{"formula": "gaseous YCl3(PMe3)⁻", "case": "doublet, anion of: trichloro(trimethylphosphine)yttrium", "xc": "ωB97X-D3(BJ)", "widest Cl–Y–P angle [°]": 165}